rhombohedral Li2Ba2P [R-3m, #166] | r²SCAN | energy of formation: -0.57 eV per atom
RbBr2F [P4/nmm] | r²SCAN | energy of formation: -1.45 eV per atom
cubic PaOs3 [Pm-3m, #221] | PBE | calculated band gap: 0.00 eV
orthorhombic Cs7BiTe [Amm2, #38] | rev-vdW-DF2 | volume: 63.3 Å³ per atom
SiO2: α-quartz with 1 B, 2 O and 1 H added, structure f4c23f | PBEsol | energy from the start: -0.13 eV
Rh3TlC [Pm-3m] | r²SCAN | net moment: 0.00 μB per atom
ZnMo2S7 [P-421m] | r2SCAN+rVV10 | energy of formation: -0.40 eV per atom
solid solution of 41 mol% GaAs in GaP, Be-doped at a level of 10^19.12 cm⁻³, after growth at 920 °C with anion share 0.55 | HSE (33% exact exchange) defect and phase energies in mass action | supersaturation: -0.217 eV